First-principles data

crystal	symmetry	system	method	remark	result
InP	F-43m	interstitial H at the In core of the 90° Shockley partial, Burgers vector 1/6⟨112⟩, line along ⟨110⟩, glide plane (111), core structure: glide set, with the double-period reconstruction, one defect per 16.7 Å of line	r²SCAN	-	shortest interatomic distance from H in the bulk crystal (charge state +1) 1.42 angstrom; Löwdin charge of H in the bulk, charge state +1 -0.02 e
transition state of the gas-phase ligand exchange Ti(CH3)Cl3 + Al(N(CH3)2)3 → Ti(N(CH3)2)Cl3 + Al(N(CH3)2)2(CH3)	-	reaction path with spin multiplicity 1	ωB97X-D3(BJ)	-	imaginary frequency magnitude 112 cm^-1; bond length d_Cl–Al of the additional bond between the two reacting species 2.68 angstrom; bond order (Mayer) of the additional Cl···Al bonding interaction between the reactants 0.30; net Hirshfeld charge on the first reactant moiety -0.11 e
α-Al₂O₃	-	Cl–Ga defect pair (ClO–GaAl), lowest-energy structure taken separately for each charge	r²SCAN	one charge would lose its carrier to a band; not checked against measurements	transition level ε(+2/+1) measured from the VBM -0.53 eV; pressure coefficient of the (+2/+1) charge transition level with respect to the valence band edge -14 meV/GPa; ∂(E_CBM − ε(+2/+1))/∂P 63 meV/GPa
hexagonal BN	-	Be–Si defect pair (BeB–SiB), at the measured lattice, charge -1, spin 1/2, about C1 symmetry, nucleus: N with 3 B at 1.44 to 1.45 Å, 3.78 Å from the atom with the most spin	PBEsol on HSE06 geometries	this charge is never the stable one	isotropic ¹⁴N hfcc 2.64 MHz; ¹⁴N anisotropic hyperfine constant b (A∥ = a + 2b) 0.38 MHz; ¹⁴N NQCC 0.12 MHz; integrated spin magnetization in the atom's Voronoi volume 0.011 electrons
Al(C₂H₅)F₂ adsorbed on the Al-terminated Ni₂Al₃(101̄1) surface	-	-	detailed balance with unit sticking on RPBE//rev-vdW-DF2	the same calculation in rev-vdW-DF2 missed its lab check on binding energies	log10 of the rate constant for desorption in s⁻¹ at 200 °C -0.1; log10 of the rate constant for desorption in s⁻¹ at 300 °C 3.0; log10 of the rate constant for desorption in s⁻¹ at 400 °C 5.1
wurtzite AlN	-	Ga–Zn defect pair (GaAl–ZnAl), charge +1, spin 1, about Cs symmetry, nucleus: Ga with 4 N at 1.92 to 1.98 Å, part of the defect, 4.93 Å from the atom with the most spin	DD-PBE0 on HSE06 geometries	-	⁶⁹Ga quadrupole coupling constant 20.5 MHz; integrated spin magnetization in the atom's Voronoi volume -0.002 electrons
amorphous In-Ga oxide (In:Ga = 1:2)	-	O atom (bonded to 2 In and 1 Ga; 3.34 Å from the defect) at interstitial H (charge -1; as a hydroxyl; nearest metals Ga at 2.5 Å, Ga at 2.6 Å, In at 2.6 Å, Ga at 2.8 Å and In at 2.8 Å)	HSE06 on r²SCAN geometries	such values missed their lab check; a learned potential made the glass; metals trap two of the electrons, and in HSE06 such forms are almost never as stable as charge +1; includes a lasting rearrangement of the glass	¹⁷O C_Q 5.48 MHz
Mo2C	Pbcn	interstitial O, under 1 bar of O2, if no compound forms	r²SCAN	not checked against measurements; the lowest interstitial has a host atom off its site, which may take a high barrier to reach; in the undisturbed crystal it would dissolve less, bind to vacancies more strongly and perhaps move faster	log10 of the oxygen solubility (atoms per host atom) at 800 °C -2.9